Calculated properties

crystal; space group; system; functional; mean outward relaxation of the nearest neighbours around the defect [Å]; largest displacement of a host atom [Å]
La2PtGa; No. 11; neutral Ga monovacancy, 32-atom supercell; DFT-r2SCAN; 0.103; 0.105
Yb2SnGe2; P4/mbm; neutral Ge-on-Sn antisite, 30-atom cell; DFT-r2SCAN; -0.054; 0.057
TaRuPtPd; No. 47; neutral Pd monovacancy, 32-atom supercell; DFT-r2SCAN; -0.059; 0.101
Mg2Sc3MnS8; No. 166; neutral Mg on the Sc site, 28-atom supercell; DFT-r2SCAN; 0.007; 0.079
BaMg3La2; P4/mmm; neutral La vacancy, 24-atom cell; DFT-r2SCAN; -0.114; 0.647
ordered MoSe0.75Te1.25; No. 6; neutral Mo monovacancy (site 2 of 4), 24-atom supercell; r2SCAN+rVV10; -0.036; 0.374
ordered TiTa0.5Nb0.5C2; No. 47; neutral Ta on the Ti site, 32-atom supercell; DFT-r2SCAN; 0.011; 0.017
Hf2Zr2MoC5; R3m; neutral Mo-on-Zr antisite (site 2 of 2), 30-atom cell; DFT-r2SCAN; -0.060; 0.117
La6Bi2AsTe3; P-1; neutral Te vacancy (site 2 of 2), 36-atom cell; DFT-r2SCAN; -0.006; 0.040
Sn7ZnO8; No. 38; neutral Sn monovacancy (site 1 of 5), 32-atom supercell; r2SCAN+D3(BJ); 0.254; 0.349
ordered Mg0.25Cd0.25Zn0.5O; No. 10; neutral Cd on the Mg site, 32-atom supercell; DFT-r2SCAN; 0.134; 0.151
In4GaAlN6; No. 146; neutral In monovacancy (site 2 of 2), 24-atom supercell; DFT-r2SCAN; 0.310; 0.371